Calculated properties

Task: estimate the PBEsol result for MnBiO4 in I4_1/amd (magnetic ordering: 90° spiral).
Answer: average nearest-neighbor distance 1.815 Å

Q: What does r2SCAN give for Ni8Sb2P in C2/m (in the unit cell of Ni8As2P)?
A: The average nearest-neighbor distance is 2.244 Å and the average Sb-site bond length (9 nearest neighbors) is 2.493 Å.

Q: What does HSE06 give for ilmenite-type ZnTiO3 in R-3 (+1% uniaxial strain along [0001], other dimensions held)?
A: The average nearest-neighbor distance is 1.903 Å, the shortest O–neighbor distance in the first coordination shell is 1.868 Å and the longest O bond length in the first coordination shell is 2.258 Å.

Task: estimate the r2SCAN result for Mn4CdGaC2 in P-6m2 (in the unit cell of Mn4ZnGaC2).
Answer: average nearest-neighbor distance 2.142 Å and average Cd-site bond length (12 nearest neighbors) 2.839 Å

Q: What does r2SCAN give for TaNbSi3C5 in P3m1 (+2% uniaxial strain along [1-100], other dimensions held)?
A: The average nearest-neighbor distance is 1.947 Å, the shortest C–neighbor distance in the first coordination shell is 1.900 Å and the longest C bond length in the first coordination shell is 2.153 Å.

Task: estimate the r2SCAN result for ZrTi2MoZn2 in Cmmm (under uniaxial strain of +3% in the [001] direction, other dimensions fixed).
Answer: average nearest-neighbor distance 2.768 Å, shortest Zr–neighbor distance in the first coordination shell 2.821 Å and longest Zr bond length in the first coordination shell 3.396 Å

Q: What does r2SCAN give for Cu4ZrSnSe6 in Cm (in the unit cell of Cu4ZrSnS6)?
A: The average nearest-neighbor distance is 2.352 Å and the average Se-site bond length (4 nearest neighbors) is 2.500 Å.

Q: What does r2SCAN give for RuIrNi2Al4 in Pmm2 (+2.25% biaxial (001) strain at constant perpendicular cell length)?
A: The average nearest-neighbor distance is 2.528 Å, the shortest Ir–neighbor distance in the first coordination shell is 2.552 Å and the longest Ir bond length in the first coordination shell is 3.049 Å.

Q: What does r2SCAN give for tungsten carbide (WC) in I4_1/amd (in the unit cell of WB)?
A: The average nearest-neighbor distance is 2.039 Å and the average C-site bond length (2 nearest neighbors) is 2.128 Å.

Q: What does PBEsol give for Cu2Cr3TaS8 in R-3m (spins 120° order)?
A: The average nearest-neighbor distance is 2.266 Å.

Q: What does HSE06 give for BeCd3TeS3 in Amm2 (in the unit cell of BeHg3TeS3)?
A: The average nearest-neighbor distance is 2.375 Å and the average Cd-site bond length (4 nearest neighbors) is 2.603 Å.

Q: What does PBEsol give for Mn2Fe3Co2 in Cm (+5.4% shear strain between [010] and [001])?
A: The average nearest-neighbor distance is 2.365 Å, the shortest Fe–neighbor distance in the first coordination shell is 2.362 Å and the longest Fe bond length in the first coordination shell is 2.448 Å.